1. amorphous SiO$_2$ with 4.1 OH/nm², band of the rock of CH3 bonded to N (the 2nd highest in wavenumber of 3 such; 3 modes per cell) at the reacting site before the step O-H* + O-Hf(C5H5)(NMe2)2* → (O)2Hf(C5H5)(NMe2)* + HNMe2 (earlier: HfCp(NMe2)3 binds at O-H and loses NMe2 as HNMe2), supercell cross-section 1.5 nm²: PBEsol (remark: such values missed their lab check in r2SCAN+rVV10; one small patch, and a learned potential made the glass) harmonic wavenumber (intensity-weighted mean) 1148 cm-1
2. 4H-silicon carbide, pair made of Ti incorporated on the Si sublattice and interstitial C, 4H polytype, charge -2, Cs symmetry, local vibrational mode: the 2nd highest of 2, mainly a stretch of Si-C: r²SCAN harmonic wavenumber 1050 cm-1, harmonic wavenumber (¹³C in place of ¹²C at the defect's C) 1034 cm-1, harmonic wavenumber (¹³C in place of ¹²C at a C 1.46 Å from the defect's C) 1034 cm-1
3. pristine Si(001)(2×1), band of the antisymmetric Si-H stretch of SiH2 bonded to Ge and Si (mixed with the Si-H stretch of SiH2 bonded to Si; one mode per cell) at the reacting site after the step Si2H6(g) → Si2H5* + H* (at the two atoms of one dimer (bare Si and bare Ge)), supercell cross-section 2.4 nm²: PBEsol (remark: the product may have lower forms) harmonic wavenumber 2147 cm-1
4. aminated monoclinic HfO2(001), with 3.8 bridging NH2 and 3.8 bridging OH per nm², band of the rock of NH2 bonded to two Hf (4 modes per cell), 1.1 nm² cell: PBEsol (remark: such values missed their lab check in r2SCAN+rVV10) harmonic wavenumber (intensity-weighted mean) 560 cm-1